With DFT (r2SCAN), we obtain for SiPoO4 (I41/amd) a theoretical density of 6.72 g/cm^3, an energy above the convex hull of competing phases of 31 meV atom⁻¹ and an atomisation energy per atom of 5.06 eV per atom.

With r2SCAN+rVV10, we obtain for tetragonal rubidium tetrabromopalladate (I4/mmm) a theoretical density of 3.94 g/cm^3, an energy above the convex hull of competing phases of 1 meV atom⁻¹ and an atomisation energy per atom of 3.05 eV per atom.

With r2SCAN+D4, we obtain for chalcopyrite zinc germanium arsenide a theoretical density of 5.37 g/cm^3 and an energy above the convex hull of competing phases of -64 meV atom⁻¹. In experiments on it, the density is 5.32 g/cm³ (chalcopyrite).

Calculations on orthorhombic Pd₂TiZr (Pmmn) with DFT (r2SCAN) yield a theoretical density of 8.35 g/cm^3, an energy above the convex hull of competing phases of 75 meV atom⁻¹, an atomisation energy per atom of 5.21 eV per atom and a density of states at the Fermi level of 0.53 per eV per atom.

With DFT (r2SCAN), we obtain for ZrIr5Al2 (P4/mmm) a theoretical density of 15.84 g/cm^3, an energy above the convex hull of competing phases of 30 meV atom⁻¹, an atomisation energy per atom of 6.95 eV per atom and a density of states at the Fermi level of 0.26 per eV per atom.

With r2SCAN+rVV10, we obtain for Cs2AgBr3 (Pnma) a theoretical density of 4.46 g/cm^3, an energy above the convex hull of competing phases of 3 meV atom⁻¹ and an atomisation energy per atom of 3.05 eV per atom.

With DFT (r2SCAN), we obtain for TbAl2C2H (R-3m) a theoretical density of 5.31 g/cm^3 and an energy above the convex hull of competing phases of 66 meV atom⁻¹.

With DFT (r2SCAN), we obtain for La2NiPd (Amm2) a theoretical density of 7.58 g/cm^3, an energy above the convex hull of competing phases of 19 meV atom⁻¹, an atomisation energy per atom of 4.69 eV per atom and a density of states at the Fermi level of 0.74 per eV per atom.

Calculations on tetragonal F₂S₂Zn₃ (I4̄m2) with DFT (r2SCAN) yield a theoretical density of 4.20 g/cm^3, an energy above the convex hull of competing phases of 32 meV atom⁻¹ and an atomisation energy per atom of 3.37 eV per atom.

With DFT-PBE, we obtain for cubic dicobalt phosphide (Fm3̄m) a theoretical density of 7.21 g/cm^3, an energy above the convex hull of competing phases of -113 meV atom⁻¹, an atomisation energy per atom of 5.08 eV per atom and a density of states at the Fermi level of 0.50 per eV per atom. When Co2P (C23, Pnma) is measured, the density is 7.5 g/cm³.

Calculations on CaY2Pd (Cmcm) with DFT (r2SCAN) yield a theoretical density of 4.62 g/cm^3, an energy above the convex hull of competing phases of 68 meV atom⁻¹, an atomisation energy per atom of 4.01 eV per atom and a density of states at the Fermi level of 0.86 per eV per atom.

With DFT (r2SCAN), we obtain for rhombohedral O₄PPr₃Zn (R3̄m) a theoretical density of 6.21 g/cm^3.